Ca2LaY (P4mm) / HSE06 / electronic density of states near the Fermi level (within about 0.2 eV) 1.211 states/eV per atom / Fermi velocity averaged over the Fermi surface 1.581 10⁵ m/s / arithmetic mean of the Voigt and Reuss shear moduli 11.88 GPa / E_Hill 30.25 GPa / c11 44.06 GPa / c12 4.77 GPa
ZrRh2Li (P4/mmm), +2.4% shear strain between [110] and [001] / HSE12 / electronic density of states near the Fermi level (within about 0.2 eV) 0.323 states/eV per atom / Fermi velocity averaged over the Fermi surface 7.075 10⁵ m/s / strain energy per atom 1.671 meV per atom / shear stress 1.551 GPa
TiPt2Ni (P4/mmm), with the lattice vectors of ZrPt2Ni / PBEsol / electronic density of states near the Fermi level (within about 0.2 eV) 0.437 states/eV per atom / Fermi velocity averaged over the Fermi surface 2.240 10⁵ m/s / maximum spin magnetic moment on a single atom 0.000 μB
SrZrPt2 (P4/mmm) / PBEsol / electronic density of states near the Fermi level (within about 0.2 eV) 0.598 states/eV per atom / arithmetic mean of the Voigt and Reuss shear moduli 39.58 GPa / E_Hill 104.6 GPa / c11 157.8 GPa / c12 82.12 GPa / c13 59.08 GPa
nickel monoboride (NiB) (I41/amd) / r2SCAN / electronic density of states near the Fermi level (within about 0.2 eV) 0.554 states/eV per atom
ZrTiGe (P-62m) / PBEsol / electronic density of states near the Fermi level (within about 0.2 eV) 0.631 states/eV per atom / arithmetic mean of the Voigt and Reuss shear moduli 84.39 GPa / E_Hill 211.2 GPa / c11 255.5 GPa / c12 77.00 GPa / c13 103.7 GPa
L21 VRu2Si, under 2.5 GPa / r2SCAN (remark: not the ground state) / electronic density of states near the Fermi level (within about 0.2 eV) 0.543 states/eV per atom / Fermi velocity averaged over the Fermi surface 2.154 10⁵ m/s / spin polarization P close to the Fermi level 99.38 % / maximum spin magnetic moment on a single atom 1.030 μB
MoPd3 (P63/mmc) / HSE06 / electronic density of states near the Fermi level (within about 0.2 eV) 0.648 states/eV per atom